NiCr2O4 [I41/amd], Au substituting for Ni, 1 in 4 | LDA | DOS within ~0.4 eV of E_F 0.521 states/eV per atom | spin polarisation in the vicinity of the Fermi level 95.35 % | total magnetization of the cell 17 μB | largest local spin magnetic moment μ_spin 2.596 μB
Ta2F [Fmmm], neutral native F interstitial (F(i)), 36-site supercell | PBEsol | DOS within ~0.4 eV of E_F 0.635 states/eV per atom
ZrTi3N4 [C2/m] | PBEsol | DOS within ~0.4 eV of E_F 0.401 states/eV per atom
CsCl-type RuSi | WC (remark: doubtful) | DOS within ~0.4 eV of E_F 0.158 states/eV per atom
Nb2MoN3 [P-6m2], substitutional S impurity at the N site (S(N)) (next to 3 Mo and 3 Nb), 1 out of 12 | LDA | DOS within ~0.4 eV of E_F 0.341 states/eV per atom
Zr2CS MAX phase [P63/mmc], Sc substituting for Zr, 1 in 16 | PBEsol | DOS within ~0.4 eV of E_F 0.210 states/eV per atom
Mn6ZnGaN2 [Fm-3m] | PBEsol | DOS within ~0.4 eV of E_F 0.841 states/eV per atom | spin polarisation in the vicinity of the Fermi level -15.05 % | largest local spin magnetic moment μ_spin 1.217 μB | E_mix (ref. Mn3GaN and Mn3ZnN, both Pm-3m) -3.390 meV atom⁻¹
Si5C3Ge2 [Cm], neutral missing Si atom (v(Si)) (site 5 of 5), 30-site supercell | PBEsol (remark: doubtful: the average over energy may be far from the value at the Fermi level itself, and can even change the other way) | DOS within ~0.4 eV of E_F 0.139 states/eV per atom
ordered Ga0.8Al0.2As0.4Sb0.6 [R3m] | PBEsol | DOS within ~0.4 eV of E_F 0.042 states/eV per atom
Pd6GeSi2 [P31m] | PBE | DOS within ~0.4 eV of E_F 0.214 states/eV per atom
BiVC2 [P3m1] | PBE+rVV10L | DOS within ~0.4 eV of E_F 0.479 states/eV per atom
TaHf5CN5 [P3m1], neutral missing N atom (v(N)) (site 1 of 5), 36-site supercell | PBEsol | DOS within ~0.4 eV of E_F 0.302 states/eV per atom
ZrTa2Mo3C6 [P2/m] | PBE | DOS within ~0.4 eV of E_F 0.416 states/eV per atom
Zr6CoGa2 [P-62m] | PBEsol | DOS within ~0.4 eV of E_F 1.036 states/eV per atom
WSnTe4 [Imma] | optB88-vdW | DOS within ~0.4 eV of E_F 0.565 states/eV per atom
ZrNiAl [P-62m], substitutional Ga impurity at the Al site (Ga(Al)), x_Ga = 16.7% | PBE | DOS within ~0.4 eV of E_F 0.590 states/eV per atom